{"formula": "ScF3(100) at its fivefold site", "case": "top Sc atom (originally bonded to 5 F) carrying 3 SCH3 (the surface has 3 F fewer), 1.62 nm² cell", "xc": "r2SCAN+rVV10", "remark": "a state may be metastable; includes a rearrangement of the surface", "Bader charge q of the scandium atom [e]": 2.11, "total Bader charge of the ligands [e]": -1.82, "outward displacement Δz of the scandium atom [Å]": 0.12, "minimum Sc-surface bond length [Å]": 1.99, "remaining surface coordination of the Sc atom, ligands excluded": 3}